r²SCAN-D4//rev-vdW-DF2 predicts that the sublimation Mn2(C9H20N3)2(hmds)2(s) → Mn2(C9H20N3)2(hmds)2(g) (C9H20N3 has SMILES CCN(CC)C(=[N-])N(CC)CC) (molecular crystal in the P-1 structure, primitive cell of 2 formula units) (remark: the same calculation in rev-vdW-DF2 missed its lab check on differences between like compounds; the crystal's bond lengths may be wrong, to judge by measurements) has a ΔE<sub>sub</sub> (static, no vibrations) of 165.2 kJ mol⁻¹, a Δ<sub>sub</sub>H at 298 K (approximated by static Δ<sub>sub</sub>E − 2RT) of 160.3 kJ mol⁻¹ and a ΔE<sub>disp</sub> (D4 part of the static sublimation energy) of 125.1 kJ mol⁻¹.
r²SCAN gives an O atom (bonded to 4 Zn; 3.22 Å from the defect) at an O vacancy holding one H (charge +1; as H on metal; the missing O was bonded to 1 Ga and 3 Zn; nearest metals Zn at 1.7 Å, Zn at 2.3 Å, Zn at 2.5 Å, Zn at 2.6 Å and Ga at 3.3 Å) in amorphous gallium-zinc oxide (1:2 Ga:Zn) (remark: not checked against measurements; a learned potential made the glass; includes a lasting rearrangement of the glass; without the cell's charged background, about 0.2 eV higher per unit of positive charge; with the core hole its sign may differ) an O 1s binding energy shift in the initial-state approximation, relative to the O mean in the pristine film of 0.27 eV and a defect-induced initial-state shift in the O 1s binding energy of the same atom of 0.33 eV.
rev-vdW-DF2 gives outward diffusive transport of F at the mixed Si–Ti termination of Ti<sub>5</sub>Si<sub>3</sub>(0001) (4.2 F/nm² adlayer (2/cell), weakest-bound atom, 2.15–4.3 Å deep → subsurface ≤ 2.15 Å deep, most stable site of each range, rest on the surface) (remark: not checked against measurements) an overall energy barrier without zero-point correction of 2.20 eV, a ZPE correction to the activation energy of 0 eV and a kinetic prefactor (300 °C) of 3.1e+12 s⁻¹.
r²SCAN + transition-state theory with a kT/h prefactor predicts that oxygen vacancy near the a-HfO<sub>2</sub>/a-SiO<sub>2</sub> interface (model 2) (1.2 Å into the amorphous SiO2 from interface 1, total charge 0, reaction: Si-Si + H2O → Si-OH + H-Si) (remark: one path at one site in one model; not checked against measurements) has a log10 of the zero-point-energy-corrected forward reaction frequency in Hz (s⁻¹) at 125 °C of -10.7, a log10 of the zero-point-energy-corrected forward reaction frequency in Hz (s⁻¹) at 400 °C of -0.8, a log10 of the ZPE-corrected reverse rate constant in s⁻¹ at 125 °C of -14.9 and a log10 of the ZPE-corrected reverse rate constant in s⁻¹ at 400 °C of -3.3.
PBEsol ΔSCF on r²SCAN+rVV10 geometries gives a surface Si atom (bonded to 3 N, and to C of the adsorbate; 0.2 Å below the adsorbate-free surface's top heavy atom) beside intact adsorbed AlMe2(OiPr) on β-Si<sub>3</sub>N<sub>4</sub> (0001) surface without adsorbates (surface coverage 0.67 nm⁻²) (remark: its lab check passed, but had no case like this; the surface is metastable, as it has a lower form; at best metastable, as a reacted form is lower) a binding energy E<sub>b</sub> of the silicon 2p3/2 level with respect to the vacuum level of the surface without adsorbates (calibrated to one measured line) of 106.40 eV and a silicon 2p3/2 core-electron binding energy shift (ΔCEBE) from the same level in the substrate of -0.32 eV.
r²SCAN gives Mg on Si's site at the 90° Shockley partial in Si [Fd-3m] (Burgers vector 1/6⟨112⟩, line along ⟨110⟩, glide plane (111), core structure: glide set, with the single-period reconstruction, one defect per 15.4 Å of line) (remark: this method missed its lab check) a binding energy to the dislocation (positive = attractive) at a Fermi level 0.08 eV above the VBM of 1.55 eV and a binding energy to the dislocation (positive = attractive) at a Fermi level 0.59 eV above the VBM of 1.25 eV.
PBEsol on r²SCAN geometries gives a substitutional Ir impurity at the Ni site in Ni<sub>2</sub>Al<sub>3</sub> [P-3m1] (element-rich limits at μ<sub>i</sub> = μ<sub>i</sub>(pure element) or where a vacancy formation energy reaches zero, other compounds neglected) (remark: not checked against measurements) a heat of solution of bulk iridium at the Ni-rich limit of -0.29 eV and a heat of solution of bulk iridium at the Al-rich limit of -1.84 eV.
r²SCAN ΔSCF on r²SCAN+rVV10 geometries gives an O atom (bonded to C, and to Ta of the surface) of intact adsorbed acetic acid on a-Ta<sub>2</sub>O<sub>5</sub> (4.7 OH/nm²) (surface coverage 0.79 nm⁻²) (remark: its lab check passed, but had no case like this; one small patch, and a learned potential made the glass; the surface is metastable, as it has a lower form; at best metastable, as a reacted form is lower) a binding energy E<sub>b</sub> of the oxygen 1s level with respect to the vacuum level of the surface without adsorbates (calibrated to one measured line) of 537.39 eV, an oxygen 1s core-electron binding energy shift (ΔCEBE) from the same level in the substrate of 2.16 eV, an initial-state part of BE(O 1s) − BE(substrate O 1s) of 0.83 eV and an O 1s final-state shift vs. the substrate line of 1.33 eV.